Computed values

PET-OMat-S (machine-learned potential) predicts that Ta2Cr3Ni in R-3m has a shear modulus (Hill average) of 79.20 GPa, a Young's modulus (Hill average) of 211.8 GPa, an elastic constant C11 of 326.3 GPa, an elastic constant C12 of 183.9 GPa, an elastic constant C13 of 150.0 GPa and an elastic constant C33 of 334.3 GPa.

MACE-MPA-0 (machine-learned potential) predicts that AlBi2O6Ti in R3, no. 146 has a shear modulus (Hill average) of 42.60 GPa, a Young's modulus (Hill average) of 113.6 GPa, an elastic constant C11 of 210.2 GPa, an elastic constant C12 of 121.4 GPa, an elastic constant C13 of 63.19 GPa and an elastic constant C33 of 148.1 GPa.

MACE-MPA-0 (machine-learned potential) gives Rb2SSb2Se3 in P1, no. 1 a shear modulus (Hill average) of 5.28 GPa, a Young's modulus (Hill average) of 13.75 GPa, a Poisson's ratio (Hill average) of 0.303, a longitudinal speed of sound in a polycrystal of 2.233 km/s, a transverse speed of sound in a polycrystal of 1.188 km/s and an elastic Debye temperature of 117.6 K.

PBEsol predicts that Al3As2B3P4 in P3m1, no. 156 has a shear modulus (Hill average) of 60.00 GPa, a Young's modulus (Hill average) of 150.3 GPa, an elastic constant C11 of 175.6 GPa, an elastic constant C12 of 47.88 GPa, an elastic constant C13 of 55.67 GPa and an elastic constant C33 of 257.6 GPa.

SevenNet-0+D3(BJ) (machine-learned potential) predicts that Ba2BiNbO6 in C2/m, no. 12 has a shear modulus (Hill average) of 40.16 GPa, a Young's modulus (Hill average) of 109.1 GPa, a Poisson's ratio (Hill average) of 0.359, a longitudinal speed of sound in a polycrystal of 5.111 km/s, a transverse speed of sound in a polycrystal of 2.399 km/s and an elastic Debye temperature of 319.0 K.

PET-OMAD-S (machine-learned potential) gives Hf2Si3Ge in Amm2 a shear modulus (Hill average) of 84.58 GPa, a Young's modulus (Hill average) of 208.1 GPa, a Poisson's ratio (Hill average) of 0.230, a longitudinal speed of sound in a polycrystal of 5.260 km/s, a transverse speed of sound in a polycrystal of 3.114 km/s and an elastic Debye temperature of 405.0 K.

PET-OMat-S (machine-learned potential) gives GaIn4N5 in I-4, no. 82 a shear modulus (Hill average) of 63.26 GPa, a Young's modulus (Hill average) of 162.7 GPa, an elastic constant C11 of 194.8 GPa, an elastic constant C12 of 82.69 GPa, an elastic constant C13 of 101.9 GPa and an elastic constant C33 of 177.4 GPa.

r2SCAN+rVV10 predicts that NaNCO in Cmcm (on the lattice of AgNCO) has a shear modulus (Hill average) of 14.90 GPa, a Young's modulus (Hill average) of 37.56 GPa and a Poisson's ratio (Hill average) of 0.260.

PBEsol predicts that MgCd2Sn2Se5 in R-3m has a shear modulus (Hill average) of 28.20 GPa, a Young's modulus (Hill average) of 73.63 GPa, an elastic constant C11 of 98.74 GPa, an elastic constant C12 of 42.21 GPa, an elastic constant C13 of 48.07 GPa and an elastic constant C33 of 93.67 GPa.

PBEsol predicts that Be2Se2TeZn in I-4m2, no. 119 has a shear modulus (Hill average) of 39.35 GPa, a Young's modulus (Hill average) of 98.85 GPa, an elastic constant C11 of 127.1 GPa, an elastic constant C12 of 25.18 GPa and an elastic constant C13 of 49.54 GPa.

SevenNet-l3i5 (machine-learned potential) predicts that PtAl in R-3m (on the lattice of PtCu) has a shear modulus (Hill average) of 61.87 GPa, a Young's modulus (Hill average) of 172.3 GPa, an elastic constant C11 of 447.9 GPa, an elastic constant C12 of 290.8 GPa, an elastic constant C13 of 149.0 GPa and an elastic constant C33 of 382.1 GPa.

PET-OMAD-S (machine-learned potential) gives SeTe in P63/mmc, no. 194 a shear modulus (Hill average) of 12.74 GPa, a Young's modulus (Hill average) of 35.82 GPa, an energy relative to the P1 structure of 153.6 meV/atom and a Poisson's ratio (Hill average) of 0.406.

PET-OMat-S (machine-learned potential) gives Al6CoLa in P4/mmm, no. 123 a shear modulus (Hill average) of 53.13 GPa, a Young's modulus (Hill average) of 131.3 GPa, an elastic constant C11 of 148.2 GPa, an elastic constant C12 of 43.37 GPa, an elastic constant C13 of 54.32 GPa and an elastic constant C33 of 145.5 GPa.

MACE-MPA-0+D3(BJ) (machine-learned potential) gives Hf3TiS2Se6 in P3m1 a shear modulus (Hill average) of 24.02 GPa, a Young's modulus (Hill average) of 57.86 GPa, an elastic constant C11 of 119.6 GPa, an elastic constant C12 of 19.11 GPa, an elastic constant C13 of 5.85 GPa and an elastic constant C33 of 38.78 GPa.

r2SCAN gives FHLa2Te2 in P-6m2, no. 187 a shear modulus (Hill average) of 41.97 GPa, a Young's modulus (Hill average) of 104.4 GPa, an elastic constant C11 of 126.5 GPa, an elastic constant C12 of 48.33 GPa and an elastic constant C13 of 37.58 GPa.

PET-OMat-S (machine-learned potential) predicts that Fe6AlSi in P4/mmm has a shear modulus (Hill average) of 58.99 GPa, a Young's modulus (Hill average) of 156.4 GPa, an elastic constant C11 of 176.1 GPa, an elastic constant C12 of 134.8 GPa, an elastic constant C13 of 137.3 GPa and an elastic constant C33 of 176.5 GPa.